Simulation summary

Compound & Space group & System & Functional & Remark & a$_{iso}$(¹⁷O) [MHz] & ¹⁷O anisotropic hfi parameter (A∥ − a)/2 [MHz] \\
\hline
α-Al2O3 & R-3c & Ta on Al's site, charge -3, spin 1/2, about C1 symmetry, nucleus: O with 3 Al at 1.80 to 2.10 Å and 1 Ta at 2.15 Å, 2.15 Å from the atom with the most spin & r2SCAN on HSE06 geometries & this charge is never the stable one; in a test radical the isotropic part was over 25% off the all-electron value & -23.9 & -6.60 \\